Calculated properties

compound & symmetry & case & theory & N(E) within ~0.4 eV of EF [states/eV per atom] \\
\hline
C5GeSi5Sn & #8 & neutral Si vacancy (V_{Si}) (site 5 of 5), calculated in a cell of 36 atoms & DFT-PBEsol & 0.041 \\